Calculated properties

The (010) surface of Pd4Ni2Si3 in Amm2 (10.6 Å film) was studied in PBE, where its density of states within about 0.2 eV of the Fermi level equals 0.304 states/eV per atom.